{"formula": "Na6OTe2", "sg": "P-3m1", "xc": "r2SCAN", "average electron effective mass [m_e]": 0.24}
{"formula": "Lu3NiGa2In3", "sg": "P-62m", "xc": "BEEF-vdW", "calculated band gap [eV]": 0.00}
{"formula": "K4IrO4", "sg": "C2/m", "xc": "PBEsol", "largest single-site spin moment (m_max) [μB]": 1.279}
{"formula": "NaTi2TaO6", "sg": "R-3", "xc": "SevenNet-0 (machine-learned potential)", "C44 [GPa]": 35.55, "maximum zone-centre phonon frequency ω_max of the modelled cell [cm^-1]": 537.7, "Hill-averaged Poisson ratio": 0.288, "longitudinal wave speed c_L in a polycrystal [km/s]": 5.299, "transverse elastic wave velocity in the polycrystal [km/s]": 2.892, "Debye characteristic temperature from elastic data [K]": 415.2}
{"formula": "Pd6Ge2Sb", "sg": "P-62m", "case": "(10-10)-oriented surface, slab thickness = 18.5 Å", "xc": "r2SCAN+SOC", "work function [eV]": 4.60}
{"formula": "CaLaCuSSe2", "sg": "Cmcm", "case": "neutral S vacancy, relative to the pure elements, supercell of 36 atoms", "xc": "HSE06", "remark": "doubtful: it includes the strain energy of another functional's geometry", "ΔE_f [eV]": 4.43}
{"formula": "PdNi3In6", "sg": "P3m1", "xc": "BEEF-vdW", "D(E) averaged from about 0.2 eV below to about 0.2 eV above E_F [states/eV per atom]": 0.337}
{"formula": "Ta4GaTe4S4", "sg": "F-43m", "xc": "PBEsol", "average volume per atom [Å^3/atom]": 24.1}
{"formula": "Fe13Ir3", "sg": "P4/mmm", "xc": "TM", "D(E) averaged from about 0.4 eV below to about 0.4 eV above E_F [states/eV per atom]": 0.696, "spin polarization around the Fermi energy [%]": -1.18, "largest single-site spin moment (m_max) [μB]": 2.704}
{"formula": "KAg2VO4", "sg": "I-42m", "xc": "r2SCAN", "average electron effective mass [m_e]": 1.18}
{"formula": "Ba3Mg4Au4", "sg": "Immm", "xc": "SevenNet-0 (machine-learned potential)", "enthalpy of formation [eV/atom]": -0.60}
{"formula": "Ti8TaWCo6", "sg": "I4/mmm", "xc": "EAM (force field)", "Hill-averaged shear modulus G_H [GPa]": 42.71, "Young's modulus (Voigt–Reuss–Hill average) [GPa]": 116.1, "maximum zone-centre phonon frequency ω_max of the modelled cell [cm^-1]": 299.8, "formation energy referenced to the P4/mmm phases of Ti4WCo3 and Ti4TaCo3 [meV atom⁻¹]": -3.321, "Hill-averaged Poisson ratio": 0.359, "longitudinal wave speed c_L in a polycrystal [km/s]": 5.057}
{"formula": "MgSc2MoO6", "sg": "R3", "xc": "r2SCAN", "lattice constant a [Å]": 5.248, "c [Å]": 14.19}
{"formula": "Y5Sb3", "sg": "P63/mcm", "case": "neutral Y vacancy (15-fold site), 32-atom cell, Sb-rich", "xc": "r2SCAN+SOC", "remark": "doubtful: it includes the strain energy of another functional's geometry", "ΔE_f [eV]": 0.43}
{"formula": "Au5Ag4In2", "sg": "Pbam", "case": "(100)-oriented surface, slab thickness = 10.5 Å", "xc": "HSE06", "work function [eV]": 4.55}
{"formula": "Rb2FeSe2O6", "sg": "R-3m", "xc": "HSE06", "remark": "doubtful", "calculated maximum gap around the Fermi energy [eV]": 3.918}
{"formula": "Hf2S3Te", "case": "neutral Te-on-S antisite defect (site 3 of 3) in a sheet, 36 atoms per supercell", "xc": "r2SCAN", "z_max − z_min of the atomic positions [Å]": 3.850, "average outward displacement of the defect's nearest neighbors [Å]": 0.023, "largest atomic shift in the host crystal [Å]": 0.079}
{"formula": "CdPbS2", "sg": "P4/mmm", "xc": "LDA", "D(E) averaged from about 0.4 eV below to about 0.4 eV above E_F [states/eV per atom]": 0.162}
{"formula": "CaLaAsSe", "sg": "R3m", "case": "(11-20) surface, 8.6 Å film", "xc": "r2SCAN", "surface formation energy [J/m2]": 0.99}
{"formula": "Sc3Cu4Si2", "sg": "P-62m", "case": "(10-10)-oriented surface, slab thickness = 5.5 Å", "xc": "vdW-DF2", "remark": "doubtful: it includes the strain energy of another functional's geometry", "surface formation energy [J/m2]": 1.43}
{"formula": "gallium fluoride (GaF3)", "sg": "R-3m", "xc": "r2SCAN", "remark": "doubtful: two programs disagree under PBEsol", "Hill-averaged Poisson ratio": 0.292, "longitudinal wave speed c_L in a polycrystal [km/s]": 7.360, "transverse elastic wave velocity in the polycrystal [km/s]": 3.989}
{"formula": "La2Zn5Sn", "sg": "P21/m", "case": "Y dopant on a La site (15-fold site), 1 out of 8", "xc": "HSE06", "D(E) averaged from about 0.4 eV below to about 0.4 eV above E_F [states/eV per atom]": 0.364}
{"formula": "CaSc2Pt3", "sg": "P4/mmm", "case": "Y dopant on a Ca site, 1 out of 4", "xc": "SCAN+rVV10", "remark": "doubtful: it includes the strain energy of another functional's geometry", "substitution energy E_sub [eV]": -0.72}
{"formula": "Cr2SbTe6", "sg": "P-31m", "case": "(11-20)-oriented surface, slab thickness = 7.0 Å", "xc": "r2SCAN", "remark": "not the ground state", "total magnetic moment per atom [Bohr magnetons per atom]": 0.56}